| Formula | Symmetry | Case | Theory | Result |
|---|---|---|---|---|
| ZrRhIn5 | P4/mmm, no. 123 | - | r2SCAN with the coupling to phonons | linear specific heat coefficient γel (r2SCAN, incl. any SOC correction) 8.09 mJ/(mol K²) |
| Ni4CuAl3 | Cmmm, no. 65 | spin-orbit: if heavy | r2SCAN with the coupling to phonons | linear specific heat coefficient γel (r2SCAN, incl. any SOC correction) 13.01 mJ/(mol K²) |
| HfTiN2 | R-3m, no. 166 | - | Eliashberg theory (on r2SCAN's linear response, with PBEsol's spin-orbit correction) | linear specific heat coefficient γel (r2SCAN, incl. any SOC correction) 6.59 mJ/(mol K²); Tc (anisotropic Eliashberg, r2SCAN, any SOC correction included) 11.5 K; electron-phonon coupling constant 0.80; Tc from the isotropic Eliashberg equations using r2SCAN with any SOC correction applied 10.6 K; relative spread of the superconducting gap over the Fermi surface (r2SCAN, with any SOC correction) 48 %; clean-limit λL (r2SCAN, SOC-corrected where applicable) 38 nm |
| Sc2RuZn3 | P63/mmc | spin-orbit: if heavy | r2SCAN with the coupling to phonons | linear specific heat coefficient γel (r2SCAN, incl. any SOC correction) 16.62 mJ/(mol K²) |
| Sc2HfN3 | P-3m1, no. 164 | - | Eliashberg theory (on r2SCAN's linear response, with PBEsol's spin-orbit correction) | linear specific heat coefficient γel (r2SCAN, incl. any SOC correction) 3.32 mJ/(mol K²); Tc (anisotropic Eliashberg, r2SCAN, any SOC correction included) 0.3 K; electron-phonon coupling constant 0.35; Tc from the isotropic Eliashberg equations using r2SCAN with any SOC correction applied 0.3 K; clean-limit λL (r2SCAN, SOC-corrected where applicable) 43 nm; r2SCAN superconducting coherence length in the clean limit, including any spin-orbit correction 3440 nm |
| CaPtGa | Pnma, no. 62 | - | Eliashberg theory (on r2SCAN's linear response, with PBEsol's spin-orbit correction) | linear specific heat coefficient γel (r2SCAN, incl. any SOC correction) 5.37 mJ/(mol K²); Tc (anisotropic Eliashberg, r2SCAN, any SOC correction included) 0.6 K; λep (r2SCAN, with any SOC correction) 0.47; Tc from the isotropic Eliashberg equations using r2SCAN with any SOC correction applied 0.5 K; clean-limit λL (r2SCAN, SOC-corrected where applicable) 66 nm; r2SCAN superconducting coherence length in the clean limit, including any spin-orbit correction 760 nm |
| BaAuGa | P213 | - | Eliashberg theory (on r2SCAN's linear response, with PBEsol's spin-orbit correction) | linear specific heat coefficient γel (r2SCAN, incl. any SOC correction) 1.93 mJ/(mol K²); Tc (anisotropic Eliashberg, r2SCAN, any SOC correction included) 0.0 K; λep (r2SCAN, with any SOC correction) 0.19; Tc from the isotropic Eliashberg equations using r2SCAN with any SOC correction applied 0.0 K; λep⟨(ħω)²⟩ 25.8 meV²; r2SCAN logarithmically averaged phonon energy ħω_log, with the spin-orbit coupling correction if any 8.7 meV |
| PtSbSe | P2_13, no. 198 | - | Eliashberg theory (on r2SCAN's linear response, with PBEsol's spin-orbit correction) | linear specific heat coefficient γel (r2SCAN, incl. any SOC correction) 5.73 mJ/(mol K²); Tc (anisotropic Eliashberg, r2SCAN, any SOC correction included) 1.7 K; λep (r2SCAN, with any SOC correction) 0.55; Tc from the isotropic Eliashberg equations using r2SCAN with any SOC correction applied 1.5 K; clean-limit λL (r2SCAN, SOC-corrected where applicable) 77 nm; r2SCAN superconducting coherence length in the clean limit, including any spin-orbit correction 245 nm |